First-principles data

Task: estimate the PET-OMat-S (machine-learned potential) result for the (1 1 0) BaIr8P4 surface [I4/m] (d_slab = 7.3 Å).
Answer: surface energy σ 1.69 J m⁻²

Task: estimate the PBEsol result for the (11-20) ScSe surface [P6_3/mmc] (d_slab = 3.7 Å).
Answer: surface energy σ 0.71 J m⁻²

Q: What does PBEsol give for the (11-20) Nb2C surface [P-3m1] (d_slab = 6.2 Å)?
A: The surface energy σ is 3.36 J m⁻².

Task: estimate the MS-B86bl result for the (110) surface of AgInSn2 [P4/mmm] (7.0 Å film) (remark: doubtful: it includes the strain energy of another functional's geometry).
Answer: surface energy σ 0.37 J m⁻²

Q: What does rMS-RPBEl give for the (11-20) surface of ScHfN [P3m1] (4.8 Å film) (remark: doubtful: it includes the strain energy of another functional's geometry)?
A: The surface energy σ is 1.87 J m⁻².

Q: What does r2SCAN give for the (1 1 0) ZrWO4 surface [I4_1/amd] (d_slab = 5.2 Å)?
A: The surface energy σ is 1.40 J m⁻².

Q: What does LDA give for the (11-20) Cs4HgP2 surface [R-3m] (d_slab = 15.3 Å) (remark: doubtful: it includes the strain energy of another functional's geometry)?
A: The surface energy σ is 0.33 J m⁻².

Task: estimate the WC result for the (001) surface of Pt2GaSi [P21/m] (6.2 Å film) (remark: doubtful: it includes the strain energy of another functional's geometry).
Answer: surface energy σ 1.50 J m⁻²

Q: What does PET-OMat-S (machine-learned potential) give for the (010) surface of TiNbAl6 [C2/m] (3.8 Å film)?
A: The surface energy σ is 1.74 J m⁻².

Q: What does r2SCAN give for the (11-20) Co4NiCu2 surface [R-3m] (d_slab = 4.9 Å) (remark: doubtful: it includes the strain energy of another functional's geometry)?
A: The surface energy σ is 2.36 J m⁻².

Task: estimate the HSE06 result for the (0 1 0) Ti3Ru surface [Cmcm] (d_slab = 17.7 Å) (remark: doubtful: it includes the strain energy of another functional's geometry).
Answer: surface energy σ 2.06 J m⁻²

Q: What does PET-MAD-S 1.6 (machine-learned potential) give for the (11-20) wurtsalt ZnZrN2 surface (d_slab = 6.5 Å)?
A: The surface energy σ is 1.57 J m⁻².